## KCaBr2Cl [Cmcm]
r2SCAN+rVV10 shifted to the HSE06 gap results
n (E ∥ a, λ = 589 nm): 1.75
refractive index along the b axis at 589 nm: 1.74
refractive index along the c axis at 589 nm: 1.72

## Ta3MnAl2C [Fd-3m]
r2SCAN meta-GGA results
electric field gradient V_zz at C: -0.44 ×10²¹ V/m²
asymmetry parameter of the electric field gradient at C: 0.00

## BaNi2(PO4)2 [R-3]
r2SCAN+U results
magnetization M: 0.00 Bohr magnetons per atom

## MnFePt2 [Cmmm]
r2SCAN meta-GGA results
calculated band gap: 0.00 eV

## C11H6ClMnO4S [P-1]
HSE06 hybrid DFT results
calculated band gap: 3.74 eV

## CaAgSb [P6_3mc]
HSE06 hybrid DFT results
calculated minimum direct band gap: 1.14 eV
calculated band gap including spin-orbit coupling: 0.35 eV
calculated SOC-corrected minimum direct gap: 0.93 eV

## Sc6BiP2Te3 [C2/m]
r2SCAN meta-GGA results
average atomic basin volume of scandium from Bader analysis: 11.9 Å3
average atomic basin volume of bismuth from Bader analysis: 37.3 Å3
average atomic basin volume of phosphorus from Bader analysis: 29.9 Å3
average atomic basin volume of tellurium from Bader analysis: 37.5 Å3

## La3Ni9Si2 [Immm]
r2SCAN meta-GGA results
average La Bader charge: 1.42 e
average Ni Bader charge: -0.47 e
average Si Bader charge: 0.00 e

## Y4GeAs2Se [P2/m]
r2SCAN meta-GGA results
real permittivity ε′ at 633 nm: 7.5
ε_2 at 633 nm: 9.0

## MgZn11Ga [C2/m]
r2SCAN meta-GGA results
real permittivity ε′ at 633 nm: -37
ε_2 at 633 nm: 31

## Mg2Ru2Sn [P4/mbm]
r2SCAN meta-GGA results
ρλ product along the least favorable axis: 28.0 ×10⁻¹⁶ Ω m²
transport spin polarisation: 5 %

## Mg2CrRh9 [P4/mmm]
r2SCAN meta-GGA results
shortest Cr–Rh distance: 2.65 angstrom
distance between nearest rhodium atoms: 2.65 angstrom
shortest Mg–Rh distance: 2.70 angstrom